* orthorhombic CdTiO3 in Pnma, No. 62, uniaxial [001] strain of -1.6%: r2SCAN m_h* (harmonic average over directions) 4.551 m0, median optical transition energy E_med 5.568 eV, strain energy 2.358 meV/atom, σ (uniaxial, tension positive) -4.062 GPa
* Mn3Ag4In in I4/mmm, No. 139: PBEsol (remark: not the ground state) volumetric mass density 9.022 g/cc, average nearest-neighbour interatomic distance 2.782 angstrom, cell parameter a 4.099 angstrom, c-axis lattice parameter 15.58 angstrom, average Ag-site bond length (12 nearest neighbors) 2.851 angstrom
* MnGe3SSe3 in Cm, No. 8: PBEsol+U (remark: not the ground state) net magnetic moment μ 0.62 μ_B/atom
* BaMn2Ge2 in I4/mmm, No. 139, (001)-layered antiferromagnetic order: rVV10 (remark: doubtful: it includes the strain energy of another functional's geometry) energy referenced to the solution from a ferromagnetic initial guess -12.62 meV per Mn atom
* Mn13Fe3 in Amm2: PBEsol (remark: doubtful) density of states N(E) averaged over approximately E_F ± 0.4 eV 1.229 states/eV per atom, spin polarisation in the vicinity of the Fermi level -9.16 %, maximum site-projected spin moment 1.429 μ_B
* TaNb2 in Fd-3m, No. 227: PET-OMat-S (machine-learned potential) volume 18.9 Å3/atom
* C4H10O in P1, No. 1, at 6 gigapascals: HSE06+D3(BJ) (remark: without LO-TO splitting) maximum zone-center phonon frequency (no LO-TO splitting) 3355 cm^-1
* Sr2ZrPtO6 in I4/m: N12-SX calculated band gap 3.56 eV
* SnGeO4 in Cmmm, No. 65: PBEsol0 calculated smallest valence-to-conduction band gap at the same k-point 3.257 eV
* K2TeI6 in I4/m: WC m_h* (harmonic average over directions) 0.955 m0
* BiAuF6 in Fm-3m: mTASK density of states N(E) averaged over approximately E_F ± 0.2 eV 0.429 states/eV per atom
* W2Ru7Co in P3m1, +6.75% shear strain between [1-100] and [0001]: BEEF-vdW density of states N(E) averaged over approximately E_F ± 0.2 eV 0.935 states/eV per atom, spin polarisation in the vicinity of the Fermi level -3.27 %, maximum site-projected spin moment 0.662 μ_B